Simulation summary

At the r2SCAN meta-GGA level, Pd2MgSi2 (space group No. 69) shows a plasma energy of 5.16 eV, an RMS Fermi velocity of 7.05 ×10⁵ m/s, a bulk resistivity × electron mean free path of 13.5 ×10⁻¹⁶ Ω m², a lowest Drude plasma frequency of 4.48 eV, a largest principal plasma frequency of 5.75 eV and a product of bulk resistivity and mean free path (ρ0λ) along the optimal axis of 11.4 ×10⁻¹⁶ Ω m².
At the r2SCAN meta-GGA level, Ga2PtRh (space group No. 123) shows a plasma energy of 6.71 eV, an RMS Fermi velocity of 9.01 ×10⁵ m/s, a bulk resistivity × electron mean free path of 10.7 ×10⁻¹⁶ Ω m², a lowest Drude plasma frequency of 5.24 eV, a largest principal plasma frequency of 8.96 eV and a product of bulk resistivity and mean free path (ρ0λ) along the optimal axis of 6.38 ×10⁻¹⁶ Ω m².